DFT results

| Formula | Symmetry | Case | lab value | Theory | Result |
|---|---|---|---|---|---|
| Co₂Al₅ | P6₃/mmc, No. 194 | - | - | DFT (PBEsol) | B0 137 GPa |
| KBaP | F-43m, No. 216 | (211) surface | - | DFT (r2SCAN) | surface energy per unit area 0.52 J/m² |
| rock-salt yttrium monobismuthide | - | (100) surface | - | r2SCAN+D4 | workfunction 3.94 eV |
| NaV₂O₄ | C2/c, No. 15 | start: r²SCAN+U | - | spin-polarised G₀W₀@r2SCAN+U | lowest empty d level relative to the conduction band minimum (G0W0 on top of r²SCAN+U) 0.00 eV |
| Mo₃Si₄ | I4/mmm, No. 139 | - | - | DFT (r2SCAN) | mean atomic volume 13.7 Å3/atom |
| Mn₂Fe₇ | P-3m1, No. 164 | (01-11) surface | - | DFT (r2SCAN) | workfunction 3.78 eV |
| GaAlSb₂ | R3m, No. 160 | - | - | HSEsol | computed VBM–CBM gap 1.04 eV |
| BaCd₂O₃ | Pmmn, No. 59 | - | - | r2SCAN+rVV10 | net spin moment 0.00 μB/atom |
| HgZn₂SeS₂ | Cmc2₁, No. 36 | - | - | G₀W₀@r2SCAN (with r2SCAN's spin-orbit coupling added) | computed lowest direct energy gap at the G0W0 level including spin–orbit interaction 2.05 eV; computed minimum direct gap minus fundamental gap from G0W0 with spin-orbit coupling 0.00 eV |
| Fe5Ni3 | Cmmm | - | Fe0.625Ni0.375 (alloy): saturation moment per atom 1.914 μB (2 K, mean moment, mainly fcc) | DFT (r2SCAN) | net spin moment 2.06 μB/atom |
| ScAlTe3 | Ama2 | scheme: MBD-FI, parts: layers | - | HSE06+TS (on r2SCAN+rVV10's structures, with its gain from restacking) | HSE06+TS exfoliation energy 18.9 meV/Å² |
| SrMg₄Au | Pmma, No. 51 | - | - | DFT (r2SCAN) | net spin moment 0.00 μB/atom |